Calculated properties

formula; symmetry; functional; remark; near-Fermi-level density of states (DOS, window half-width ≈ 0.2 eV) [states/eV per atom]
CrNb4N5; I4/mmm, no. 139; PBEsol; "not the ground state; doubtful"; 0.451